First-principles data

[LDA] TaNbN2 (space group Pmm2), P substituting for N (next to 2 Nb and 4 Ta), 1 in 16: substitution energy = 3.48 eV
[PBEsol+D3(BJ)] vacancy-ordered double perovskite SnCs2Cl6, (111) face, 6.2 Å film: electron affinity = 3.81 eV
[r²SCAN] W3S4Se2, sheet (remark: doubtful): electron affinity = 4.08 eV
[PBE+rVV10L] WTi (space group Cmmm), (010) face, 11.4 Å film (remark: doubtful: it includes the strain energy of another functional's geometry): surface energy = 2.72 J/m2